Simulation summary

amorphous Al73Hf27 oxynitride with 47% N by r²SCAN+rVV10 (remark: a learned potential made the glass; this method failed its lab check; its conductivities tend to be low) -> vibrational thermal conductivity at 600 K in the Allen–Feldman model 1.20 W m-1 K-1
melt-quenched amorphous boron-nitrogen (70 at.% B and 30 at.% N, 3.190 g/cc) by r²SCAN+rVV10 (remark: a learned potential made the glass; the glass is under strong stress; this method failed its lab check; its conductivities tend to be low) -> vibrational thermal conductivity at 100 K in the Allen–Feldman model 0.495 W m-1 K-1, vibrational thermal conductivity at 150 K in the Allen–Feldman model 0.980 W m-1 K-1, vibrational thermal conductivity at 200 K in the Allen–Feldman model 1.47 W m-1 K-1, vibrational thermal conductivity at 250 K in the Allen–Feldman model 1.90 W m-1 K-1, vibrational thermal conductivity at 400 K in the Allen–Feldman model 2.79 W m-1 K-1, vibrational thermal conductivity at 500 K in the Allen–Feldman model 3.12 W m-1 K-1
melt-quenched amorphous boron-nitrogen (80 at.% B and 20 at.% N, 2.949 g/cc) by r²SCAN+rVV10 (remark: a learned potential made the glass; the glass is under strong stress; this method failed its lab check; its conductivities tend to be low) -> vibrational thermal conductivity at 100 K in the Allen–Feldman model 0.488 W m-1 K-1, vibrational thermal conductivity at 150 K in the Allen–Feldman model 0.938 W m-1 K-1, vibrational thermal conductivity at 200 K in the Allen–Feldman model 1.38 W m-1 K-1, vibrational thermal conductivity at 250 K in the Allen–Feldman model 1.75 W m-1 K-1, vibrational thermal conductivity at 400 K in the Allen–Feldman model 2.48 W m-1 K-1, vibrational thermal conductivity at 500 K in the Allen–Feldman model 2.74 W m-1 K-1
melt-quenched amorphous Zr0.36Al0.26La0.26Ti0.12Ox by r²SCAN+rVV10 (remark: a learned potential made the glass; this method failed its lab check; its conductivities tend to be low) -> vibrational thermal conductivity at 600 K in the Allen–Feldman model 1.05 W m-1 K-1
melt-quenched amorphous Ge–Te–Se–S (14 at.% Ge, 16 at.% Te, 23 at.% Se and 47 at.% S) by r²SCAN+rVV10 (remark: a learned potential made the glass; this method failed its lab check; its conductivities tend to be low) -> vibrational thermal conductivity at 600 K in the Allen–Feldman model 0.138 W m-1 K-1
melt-quenched amorphous Ta0.64Hf0.36Ox by r²SCAN+rVV10 (remark: a learned potential made the glass; this method failed its lab check; its conductivities tend to be low) -> vibrational thermal conductivity at 600 K in the Allen–Feldman model 0.790 W m-1 K-1
melt-quenched amorphous Hf0.69Al0.18Ti0.13Ox by r²SCAN+rVV10 (remark: a learned potential made the glass; this method failed its lab check; its conductivities tend to be low) -> vibrational thermal conductivity at 600 K in the Allen–Feldman model 1.04 W m-1 K-1
melt-quenched amorphous Ta0.65La0.35Ox by r²SCAN+rVV10 (remark: a learned potential made the glass; this method failed its lab check; its conductivities tend to be low) -> vibrational thermal conductivity at 600 K in the Allen–Feldman model 0.738 W m-1 K-1
melt-quenched amorphous Ta0.58Ge0.25Zn0.09Al0.08Ox by r²SCAN+rVV10 (remark: a learned potential made the glass; this method failed its lab check; its conductivities tend to be low) -> vibrational thermal conductivity at 100 K in the Allen–Feldman model 0.354 W m-1 K-1, vibrational thermal conductivity at 150 K in the Allen–Feldman model 0.469 W m-1 K-1, vibrational thermal conductivity at 200 K in the Allen–Feldman model 0.549 W m-1 K-1, vibrational thermal conductivity at 250 K in the Allen–Feldman model 0.608 W m-1 K-1, vibrational thermal conductivity at 400 K in the Allen–Feldman model 0.711 W m-1 K-1, vibrational thermal conductivity at 500 K in the Allen–Feldman model 0.747 W m-1 K-1
amorphous Zr55Hf21Ba17Sc7 oxide by r²SCAN+rVV10 (remark: a learned potential made the glass; this method failed its lab check; its conductivities tend to be low) -> vibrational thermal conductivity at 600 K in the Allen–Feldman model 0.894 W m-1 K-1
melt-quenched amorphous Ge–Te–Se (35 at.% Ge, 46 at.% Te and 19 at.% Se) by r²SCAN+rVV10 (remark: a learned potential made the glass; this method failed its lab check; its conductivities tend to be low) -> vibrational thermal conductivity at 100 K in the Allen–Feldman model 0.126 W m-1 K-1, vibrational thermal conductivity at 150 K in the Allen–Feldman model 0.131 W m-1 K-1, vibrational thermal conductivity at 200 K in the Allen–Feldman model 0.134 W m-1 K-1, vibrational thermal conductivity at 250 K in the Allen–Feldman model 0.135 W m-1 K-1, vibrational thermal conductivity at 400 K in the Allen–Feldman model 0.136 W m-1 K-1, vibrational thermal conductivity at 500 K in the Allen–Feldman model 0.136 W m-1 K-1
melt-quenched amorphous Sn0.65Zn0.22W0.13Ox by r²SCAN+rVV10 (remark: a learned potential made the glass; this method failed its lab check; its conductivities tend to be low) -> vibrational thermal conductivity at 100 K in the Allen–Feldman model 0.408 W m-1 K-1, vibrational thermal conductivity at 150 K in the Allen–Feldman model 0.541 W m-1 K-1, vibrational thermal conductivity at 200 K in the Allen–Feldman model 0.633 W m-1 K-1, vibrational thermal conductivity at 250 K in the Allen–Feldman model 0.697 W m-1 K-1, vibrational thermal conductivity at 400 K in the Allen–Feldman model 0.799 W m-1 K-1, vibrational thermal conductivity at 500 K in the Allen–Feldman model 0.830 W m-1 K-1
melt-quenched amorphous Ge–Sb–Te–Se (49 at.% Ge, 7 at.% Sb, 22 at.% Te and 22 at.% Se) by r²SCAN+rVV10 (remark: a learned potential made the glass; this method failed its lab check; its conductivities tend to be low) -> vibrational thermal conductivity at 600 K in the Allen–Feldman model 0.181 W m-1 K-1
melt-quenched amorphous indium tin oxide (In0.64Sn0.36O1.68) by r²SCAN+rVV10 (remark: a learned potential made the glass; this method failed its lab check; its conductivities tend to be low) -> vibrational thermal conductivity at 600 K in the Allen–Feldman model 0.897 W m-1 K-1
melt-quenched amorphous As–Se–S (28 at.% As, 21 at.% Se and 51 at.% S) by r²SCAN+rVV10 (remark: a learned potential made the glass; this method failed its lab check; its conductivities tend to be low) -> vibrational thermal conductivity at 600 K in the Allen–Feldman model 0.151 W m-1 K-1
melt-quenched amorphous silicon-nitrogen (45 at.% Si and 55 at.% N, 2.8 g/cc) by r²SCAN+rVV10 (remark: a learned potential made the glass; this method failed its lab check; its conductivities tend to be low) -> vibrational thermal conductivity at 600 K in the Allen–Feldman model 1.75 W m-1 K-1
melt-quenched amorphous SiZrAlOx (Si:Zr:Al = 83:9:8) by r²SCAN+rVV10 (remark: a learned potential made the glass; the cells have voids; this method failed its lab check; its conductivities tend to be low) -> vibrational thermal conductivity at 600 K in the Allen–Feldman model 0.959 W m-1 K-1
amorphous In57Ga33Al10 oxide by r²SCAN+rVV10 (remark: a learned potential made the glass; this method failed its lab check; its conductivities tend to be low) -> vibrational thermal conductivity at 600 K in the Allen–Feldman model 0.890 W m-1 K-1
melt-quenched amorphous Zn0.73Al0.27Ox by r²SCAN+rVV10 (remark: a learned potential made the glass; this method failed its lab check; its conductivities tend to be low) -> vibrational thermal conductivity at 600 K in the Allen–Feldman model 0.852 W m-1 K-1
melt-quenched amorphous Zr0.54Ta0.27Ti0.19Ox by r²SCAN+rVV10 (remark: a learned potential made the glass; this method failed its lab check; its conductivities tend to be low) -> vibrational thermal conductivity at 600 K in the Allen–Feldman model 1.08 W m-1 K-1
melt-quenched amorphous Ge–Sb–Te–Se (31 at.% Ge, 37 at.% Sb, 27 at.% Te and 5 at.% Se) by r²SCAN+rVV10 (remark: a learned potential made the glass; this method failed its lab check; its conductivities tend to be low) -> vibrational thermal conductivity at 100 K in the Allen–Feldman model 0.149 W m-1 K-1, vibrational thermal conductivity at 150 K in the Allen–Feldman model 0.156 W m-1 K-1, vibrational thermal conductivity at 200 K in the Allen–Feldman model 0.158 W m-1 K-1, vibrational thermal conductivity at 250 K in the Allen–Feldman model 0.159 W m-1 K-1, vibrational thermal conductivity at 400 K in the Allen–Feldman model 0.161 W m-1 K-1, vibrational thermal conductivity at 500 K in the Allen–Feldman model 0.161 W m-1 K-1
melt-quenched amorphous SiTiAlOx (Si:Ti:Al = 79:13:8) by r²SCAN+rVV10 (remark: a learned potential made the glass; this method failed its lab check; its conductivities tend to be low) -> vibrational thermal conductivity at 100 K in the Allen–Feldman model 0.468 W m-1 K-1, vibrational thermal conductivity at 150 K in the Allen–Feldman model 0.643 W m-1 K-1, vibrational thermal conductivity at 200 K in the Allen–Feldman model 0.763 W m-1 K-1, vibrational thermal conductivity at 250 K in the Allen–Feldman model 0.850 W m-1 K-1, vibrational thermal conductivity at 400 K in the Allen–Feldman model 1.01 W m-1 K-1, vibrational thermal conductivity at 500 K in the Allen–Feldman model 1.06 W m-1 K-1
melt-quenched amorphous indium tin oxide (In0.71Sn0.29O1.645) by r²SCAN+rVV10 (remark: a learned potential made the glass; this method failed its lab check; its conductivities tend to be low) -> vibrational thermal conductivity at 600 K in the Allen–Feldman model 0.909 W m-1 K-1
melt-quenched amorphous Ti0.48Al0.4Hf0.12Ox by r²SCAN+rVV10 (remark: a learned potential made the glass; this method failed its lab check; its conductivities tend to be low) -> vibrational thermal conductivity at 600 K in the Allen–Feldman model 1.41 W m-1 K-1
melt-quenched amorphous AlScOx (Al:Sc = 75:25) by r²SCAN+rVV10 (remark: a learned potential made the glass; this method failed its lab check; its conductivities tend to be low) -> vibrational thermal conductivity at 600 K in the Allen–Feldman model 1.76 W m-1 K-1
melt-quenched amorphous Si:H (27 at.% H, 2.090 g/cc) by r²SCAN+rVV10 (remark: a learned potential made the glass; this method failed its lab check; its conductivities tend to be low) -> vibrational thermal conductivity at 100 K in the Allen–Feldman model 0.346 W m-1 K-1, vibrational thermal conductivity at 150 K in the Allen–Feldman model 0.443 W m-1 K-1, vibrational thermal conductivity at 200 K in the Allen–Feldman model 0.501 W m-1 K-1, vibrational thermal conductivity at 250 K in the Allen–Feldman model 0.536 W m-1 K-1, vibrational thermal conductivity at 400 K in the Allen–Feldman model 0.586 W m-1 K-1, vibrational thermal conductivity at 500 K in the Allen–Feldman model 0.600 W m-1 K-1
amorphous Si51Ti25La18Zr6 oxide by r²SCAN+rVV10 (remark: a learned potential made the glass; this method failed its lab check; its conductivities tend to be low) -> vibrational thermal conductivity at 600 K in the Allen–Feldman model 0.920 W m-1 K-1
melt-quenched amorphous Nb0.35Ti0.35Ta0.3Ox by r²SCAN+rVV10 (remark: a learned potential made the glass; this method failed its lab check; its conductivities tend to be low) -> vibrational thermal conductivity at 600 K in the Allen–Feldman model 0.982 W m-1 K-1
amorphous Si71Y20La9 oxynitride with 32% N by r²SCAN+rVV10 (remark: a learned potential made the glass; this method failed its lab check; its conductivities tend to be low) -> vibrational thermal conductivity at 100 K in the Allen–Feldman model 0.375 W m-1 K-1, vibrational thermal conductivity at 150 K in the Allen–Feldman model 0.529 W m-1 K-1, vibrational thermal conductivity at 200 K in the Allen–Feldman model 0.641 W m-1 K-1, vibrational thermal conductivity at 250 K in the Allen–Feldman model 0.724 W m-1 K-1, vibrational thermal conductivity at 400 K in the Allen–Feldman model 0.870 W m-1 K-1, vibrational thermal conductivity at 500 K in the Allen–Feldman model 0.923 W m-1 K-1
melt-quenched amorphous Hf0.5Lu0.3La0.12Si0.08Ox by r²SCAN+rVV10 (remark: a learned potential made the glass; this method failed its lab check; its conductivities tend to be low) -> vibrational thermal conductivity at 600 K in the Allen–Feldman model 0.861 W m-1 K-1
melt-quenched amorphous ZrHfSiOx (Zr:Hf:Si = 42:32:26) by r²SCAN+rVV10 (remark: a learned potential made the glass; this method failed its lab check; its conductivities tend to be low) -> vibrational thermal conductivity at 600 K in the Allen–Feldman model 0.926 W m-1 K-1
amorphous As23Sb23Se54 by r²SCAN+rVV10 (remark: a learned potential made the glass; this method failed its lab check; its conductivities tend to be low) -> vibrational thermal conductivity at 100 K in the Allen–Feldman model 0.144 W m-1 K-1, vibrational thermal conductivity at 150 K in the Allen–Feldman model 0.152 W m-1 K-1, vibrational thermal conductivity at 200 K in the Allen–Feldman model 0.156 W m-1 K-1, vibrational thermal conductivity at 250 K in the Allen–Feldman model 0.158 W m-1 K-1, vibrational thermal conductivity at 400 K in the Allen–Feldman model 0.160 W m-1 K-1, vibrational thermal conductivity at 500 K in the Allen–Feldman model 0.160 W m-1 K-1